Na2AuCoO4 in Cm, +0.75% biaxial strain in the (100) plane / DFT-HSE06 / highest zone-center phonon frequency of the computed cell: 694.9 cm⁻¹ / largest atomic spin magnetic moment: 1.741 μ_B / E$_{strained}$ − E$_{unstrained}$: 0.486 meV per atom / direction-averaged in-plane stress σ$_{ip}$ (positive for tension): 0.713 GPa
tetragonal ZrCo$_2$P$_2$ in I4/mmm, No. 139 / DFT-HSE06 / net spin moment: 0.3 μB/atom
tetragonal ScHfTi$_2$P$_2$ in I4mm, No. 107 / DFT-PBEsol / basal-plane ρλ: 10.13 10⁻¹⁶ Ω m² / ρλ product along [001]: 24.16 10⁻¹⁶ Ω m² / Poisson's ratio ν$_H$ in the Hill approximation: 0.247 / longitudinal acoustic velocity (polycrystalline average): 6.282 km/s / polycrystalline shear wave velocity: 3.639 km/s / Debye temperature derived from elastic moduli: 479.3 K
tetragonal ordered Mg$_{0.25}$Cd$_{0.25}$Hg$_{0.5}$Se in I$\bar{4}$2m, No. 121 / SOGGA11 / effective mass of electrons: 0.14 m_e